Simulation summary

An N atom (in C4H12GaN2; bonded to 2 C and Ga, and to Hf of the surface; one of 2 alike) of the adsorbed product of the step O-H* + Ga(NMe2)3 → O-Ga(NMe2)2* + HNMe2 on hydroxyl-covered monoclinic HfO$_2$($\bar{1}$11) with OH densities of 2.3 nm⁻² (terminal) and 2.3 nm⁻² (bridging) (coverage 0.76 per nm²) was studied in r2SCAN ΔSCF on r2SCAN+rVV10 geometries (remark: its lab check passed, but had no case like this; the product may have lower forms), where its core-level N 1s binding energy (from the vacuum level of the adsorbate-free surface, calibrated to one measured line) equals 403.57 eV.
A surface N atom (bonded to 2 Si, and to Si of the adsorbate; 0.2 Å below the adsorbate-free surface's top heavy atom) beside intact adsorbed SiH2(NEt2)2 on bare β-Si3N4(0001) (coverage 0.67 per nm²) was studied in PBEsol ΔSCF on r2SCAN+rVV10 geometries (remark: its lab check passed, but had no case like this; the surface is metastable, as it has a lower form; partly dissociated, with a bond stretched by over 18%; at best metastable, as a reacted form is lower), where its core-level N 1s binding energy (from the vacuum level of the adsorbate-free surface, calibrated to one measured line) equals 403.26 eV and its core-level N 1s binding-energy shift (relative to the substrate's own line) equals 0.45 eV.
A surface N atom (bonded to H and 3 Ti, and to Hf of the adsorbate; donating an H bond to I; 0.1 Å above the adsorbate-free surface's top heavy atom; one of 3 alike) beside intact adsorbed HfI4 on NH-terminated TiN(111) (1 ML of NH on the sites of the next N layer) (coverage 1.08 per nm²) was studied in RPBE ΔSCF on r2SCAN+rVV10 geometries (remark: its lab check passed, but had no case like this; an idealized termination), where its core-level N 1s binding energy (from the Fermi level, calibrated to one measured line) equals 396.84 eV and its core-level N 1s binding-energy shift (relative to the substrate's own line) equals -0.38 eV.
Within HSE06 ΔSCF on r2SCAN+rVV10 geometries, an N atom (bonded to 2 H and C, and to Si of the surface) of intact adsorbed BuNH2 on amorphous SiO$_2$ with 4.1 F atoms/nm² (coverage 0.69 per nm²) (remark: its lab check passed, but had no case like this; one small patch, and a learned potential made the glass; the surface is metastable, as it has a lower form) is found to have a core-level N 1s binding energy (from the vacuum level of the adsorbate-free surface, calibrated to one measured line) of 407.38 eV.